Simulation summary

formula	space group	functional	result
IrRhCuGa	F-43m	PET-OMAD-S (machine-learned potential)	arithmetic mean of the Voigt and Reuss shear moduli 87.87 GPa; Young's modulus (Voigt–Reuss–Hill average) 232.7 GPa; single-crystal elastic constant C11 288.9 GPa; single-crystal elastic constant C12 185.6 GPa; single-crystal elastic constant C44 125.4 GPa; polycrystalline Poisson's ratio ν (Hill average) 0.324
Sr2PdAg	R3m, #160	PET-MAD-S 1.6 (machine-learned potential)	arithmetic mean of the Voigt and Reuss shear moduli 13.35 GPa; Young's modulus (Voigt–Reuss–Hill average) 35.21 GPa; single-crystal elastic constant C11 63.95 GPa; single-crystal elastic constant C12 41.27 GPa; single-crystal elastic constant C13 14.80 GPa; single-crystal elastic constant C33 41.09 GPa
Ca2CdZnSe4	Amm2, #38	PET-MAD-S 1.6 (machine-learned potential)	arithmetic mean of the Voigt and Reuss shear moduli 9.80 GPa; Young's modulus (Voigt–Reuss–Hill average) 27.30 GPa; polycrystalline Poisson's ratio ν (Hill average) 0.393; polycrystalline P-wave velocity 3.756 km/s; aggregate shear-wave velocity VS 1.577 km/s; ΘD (elastic) 170.5 K
YCu4Al	F-43m	PET-MAD-S 1.6 (machine-learned potential)	arithmetic mean of the Voigt and Reuss shear moduli 44.54 GPa; Young's modulus (Voigt–Reuss–Hill average) 116.7 GPa; single-crystal elastic constant C11 141.6 GPa; single-crystal elastic constant C12 83.14 GPa; single-crystal elastic constant C44 59.09 GPa; polycrystalline Poisson's ratio ν (Hill average) 0.310